Calculated properties

TiSiSe4 (C2/m) was studied in r2SCAN+rVV10, where its crystal density equals 4.48 g/cm^3, its E_compound − E_competing phases equals 56 meV atom⁻¹ and its cohesive energy (E_coh) equals 4.27 eV atom⁻¹.

Within r2SCAN, K₂PbGeI₆ (Pc, no. 7) is found to have a heat of formation of -1.00 eV atom⁻¹.

ZrF₃ (P6₃/mcm, no. 193) was studied in r2SCAN, where its lowest principal plasma energy equals 0.08 eV, its solar absorption efficiency of a flat surface equals 66 %, its −Re(ε)/Im(ε) at a wavelength of 633 nm equals 3.84, its 633 nm reflectivity equals 35 % and its polarised reflectance contrast ΔR at 633 nm equals 91 points.

rock-salt SrO (Fm-3m) was studied in optB86b-vdW, where its crystal density equals 5.03 g/cm^3 and its E_compound − E_competing phases equals -812 meV atom⁻¹. In the lab, it shows a density of 5.1 g/cm³ (rock-salt).